Calculated properties

amorphous InGaZnO4, O atom (neighbours Ga at 1.97 Å (which has 4 O), Zn at 2.04 Å (4 O), Zn at 2.09 Å (4 O), In at 2.17 Å (4 O); 3.3 Å from the defect) at an O vacancy holding one H (charge 0; as H on metal; the missing O was bonded to 2 In, 1 Ga and 1 Zn; nearest metals Ga at 2.1 Å, In at 2.2 Å, Zn at 2.3 Å, In at 2.3 Å and Zn at 3.3 Å) by HSE06 on r²SCAN geometries (remark: a learned potential made the glass; the structure isn't a minimum in HSE06; it may ionize in a larger cell; this form is never the stable one in HSE06) -> net s spin on the atom (in its PAW sphere) 0.006 electrons, net p spin on the atom (in its PAW sphere) 0.045 electrons